compound  symmetry  system  lab value  theory  calculated band gap [eV]
Cd₃SeTe₂  Imm2  at 8 GPa  -  DFT-PBE  0.94
10H-ZnS  P6₃mc  +3% equibiaxial strain in (101̄0)  ZnS (sphalerite, F-43m): band gap 3.8 eV (p-type)  DFT-PBE  1.70
ordered W₀.₇₅Mo₀.₂₅O₃  P4/mmm  -2% equibiaxial strain in (110)  -  HSE06@PBE  1.82
InNaSe₂  R3̄m  +1.2% uniaxial strain parallel to [11̄00]  -  DFT (LDA)  0.86